DFT results

cobalt metal(30-34) [P63/mmc, No. 194], non-reconstructed, misoriented from (10-11), terraces capped by a narrowly spaced plane pair, second most energetically favorable edge termination at the PBEsol level, its lowest-coordination site being Co with 7 nearest neighbors by RPBE on rescaled PBEsol geometries (remark: not checked against measurements) → γ_surf 2.22 J m⁻²; vs measured: Co (Fm-3m): mean surface energy 1.95 J/m² (solid at melting point)
isolated slab with 5 metal-atom layers built from bulk antipolar Pbca HfO2 in the (211) orientation, +3% biaxially strained bare slab, indexed to a 10.0 × 5.2 × 5.0 Å cell by r²SCAN on r²SCAN+rVV10 geometries (remark: not checked against measurements; it may have no barrier to the lower form; only metastable) → γ_surf (mean of both faces, relative to the equally strained crystal) 1.48 J m⁻², E_rel (ref. bulk m-phase, P21/c, at zero strain) 545.8 meV per cation, vacuum-level difference ΔE_vac between the two sides (absolute value) 0.70 eV
TiN [Fm-3m], (331) surface, unreconstructed, vicinal to Ti-ended (111), lowest-energy edge termination in PBEsol at midway chemical potentials, whose least coordinated atom is Ti with 3 neighbours, with 0.67 more N atoms per period than the crystal and its terraces would have by LDA on rescaled PBEsol geometries (remark: not checked against measurements) → γ_surf (chemical potentials midway between the pure elements' limits) 3.52 J m⁻²
isolated slab with 6 metal-atom layers built from bulk antipolar Pbca Hf0.5Zr0.5O2 in the (100) orientation, indices based on a 10.0 × 5.2 × 5.1 Å unit cell, layered Hf/Zr ordering, 2 adsorbed HCl per face, 27 Å² surface cell by LDA on r²SCAN+rVV10 geometries (remark: not checked against measurements) → γ_surf (mean of both faces, relative to the crystal and free HCl at 0 K) -0.53 J m⁻², relative energy (references: bulk monoclinic P21/c and free HCl, 0 K) -118.0 meV per cation, parent bulk phase energy with the monoclinic (P21/c) bulk set to zero 26.8 meV per cation
metallic rhodium [Fm-3m, No. 225], (11 9 -1) face, vicinal to (110), no surface reconstruction by LDA on rescaled PBEsol geometries (remark: not checked against measurements) → γ_surf 3.16 J m⁻²
freestanding (100)-oriented cubic fluorite CeO2 (Fm-3m) film 6 cation layers thick, each surface carrying 1 added HCl per 29 Å² by r²SCAN+rVV10 (remark: not checked against measurements) → γ_surf (mean of both faces, relative to the crystal and free HCl at 0 K) 0.71 J m⁻², energy relative to bulk cubic fluorite (Fm-3m) and free HCl at 0 K 217.4 meV per cation, total-energy change on adsorption per HCl added to the pristine slab (negative if stabilizing) -2.224 eV
free-standing (010) slab of polar orthorhombic (Pca21) ZrO2 with 2 cation layers, P ∥ c, 2 × (O → 2 F) per face, 27 Å² cell by PBEsol on r²SCAN+rVV10 geometries (remark: not checked against measurements; it may have no barrier to the lower form; only metastable) → γ_surf (mean of both faces, relative to the crystal and free HF and H2O at 0 K) -0.88 J m⁻², energy above the monoclinic bulk (space group P21/c), with HF and H2O referenced to the free molecules at 0 K -687.2 meV per cation
free-standing α-PbO2-type (Pbcn) GeO2(001) slab with 10 cation layers, indices defined for lattice constants 4.3, 5.3, 4.8 Å, nothing adsorbed by LDA on r²SCAN+rVV10 geometries (remark: not checked against measurements) → γ_surf (mean of both faces) 1.57 J m⁻²
9-cation-layer (11-20) free-standing slab of La2O3 in the hexagonal P-3m1 phase, indices defined for lattice constants 3.9, 3.9, 6.1 Å, nothing adsorbed by one-shot HSE06 on r²SCAN+rVV10 orbitals and geometries (remark: not checked against measurements) → γ_surf (mean of both faces) 1.04 J m⁻², energy with respect to the hexagonal (P-3m1) bulk polymorph 298.9 meV per cation
C2/m β-Ga2O3 as a free-standing (010) film of 10 cation layers, planes indexed in a 12.2 Å × 3.0 Å × 5.8 Å cell, no surface passivation, after in-plane cell relaxation, using pre-relaxation areas by r²SCAN+rVV10 (remark: not checked against measurements) → γ_surf (mean of both faces) 1.74 J m⁻², ΔE vs. bulk β (C2/m) 375.1 meV per cation, vacuum-level difference ΔE_vac between the two sides (absolute value) 0.00 eV
self-supporting (110) sphalerite-type GaN film (F-43m) containing 10 cation layers, hkl for a 4.5 × 4.5 × 4.5 Å cell, 2×2 in-plane cell, +6 H2O per face per 57 Å² by LDA on r²SCAN+rVV10 geometries (remark: the same calculation in r2SCAN+rVV10 missed its lab check) → γ_surf (mean of both faces, relative to the crystal and free H2O at 0 K) -1.39 J m⁻², total-energy change on adsorption per H2O added to the pristine slab (negative if stabilizing) -2.094 eV
Ir [Fm-3m], (13 11 -1) surface, unreconstructed, vicinal to (110) by r²SCAN+rVV10 on rescaled PBEsol geometries (remark: not checked against measurements) → γ_surf 3.56 J m⁻²
WSi2, (5 4 -3) surface, C11b structure, unreconstructed, vicinal to (110) by LDA on rescaled PBEsol geometries (remark: not checked against measurements) → γ_surf 2.77 J m⁻²